Calculated properties

According to HSE06, H_i defect in amorphous In-Si oxide, cation ratio In:Si = 5:1 (mean over 6 sites with 2 In around the site) (remark: a learned potential made the glass; probably too shallow; leaves out levels buried in the valence band) has a filled Kohn-Sham defect level of H relative to the conduction band minimum (CBM) in the -1 charge state of -2.10 eV.